adsorbate-free Si0.5Ge0.5(100)-p(2×2) (buckled dimers), etch step NF3(g) → F (on 1 Si) + NF2 (on 1 Ge) (NF3 breaking its N-F bond), in-plane cell area of 1.22 nm²
functional: r2SCAN+rVV10
remark: its k-points omit Γ, so the gap may be too wide; one random arrangement of the alloy
pre-reaction highest occupied energy level of the slab with respect to vacuum: -5.29 eV
vacuum-referenced lowest unoccupied eigenvalue of the slab prior to the step: -4.72 eV

α-quartz SiO2(10-10) with 7.6 vicinal silanols per 100 Å², etch step (*O)Si(OH)3 + H2O(g) → *OH + Si(OH)4(g) (H2O breaking the last Si-O back bond; once the site has reacted with 2 H2O), in-plane cell area of 1.31 nm²
functional: r2SCAN+rVV10
pre-reaction highest occupied energy level of the slab with respect to vacuum: -8.03 eV
vacuum-referenced lowest unoccupied eigenvalue of the slab prior to the step: -1.66 eV
E_HOMO − E_vac of the slab (after the step, any gaseous product desorbed): -8.35 eV
lowest unoccupied energy level of the slab relative to vacuum after the reaction step and removal of any gaseous product: -2.05 eV

(2×1)-reconstructed Si(100) surface with each dimer atom capped by a single H, etch step (*Si)2(*SiH)Si• + CF4(g) → (*Si)2(*SiH)SiF + CF3(g) (the dangling bond taking F from CF4), in-plane cell area of 1.18 nm²
functional: r2SCAN+rVV10
remark: its k-points omit Γ, so the gap may be too wide
pre-reaction highest occupied energy level of the slab with respect to vacuum: -5.10 eV
vacuum-referenced lowest unoccupied eigenvalue of the slab prior to the step: -3.97 eV
E_HOMO − E_vac of the slab (after the step, any gaseous product desorbed): -5.44 eV

a-Si3N4 surface at coverages of 4.3 nm⁻² for NH2 and 4.3 nm⁻² for NH, etch step (*N)Si(OH)3 + H2O(g) + H2O(g) → *NH + H2O(g) + Si(OH)4(g) (H2O breaking the last Si-N back bond, with a second H2O as the proton's relay; once the site has reacted with 2 H2O), initial coordination shell of the reacting Si: 3 O at 1.63, 1.64 and 1.64 Å plus 1 N at 1.71 Å, scissile bond 1.71 Å, supercell area 1.16 nm²
functional: r2SCAN+rVV10
remark: its edge-sharing tetrahedra may be unusually reactive; one patch of a glass that a learned potential made; one site of one small amorphous model; the surface is metastable, as it has a lower form
E_HOMO − E_vac of the slab (after the step, any gaseous product desorbed): -4.45 eV
lowest unoccupied energy level of the slab relative to vacuum after the reaction step and removal of any gaseous product: -0.76 eV
change in outward dipole moment per cell after the reaction step and removal of any gaseous product, relative to the surface before the step: 0.38 e Å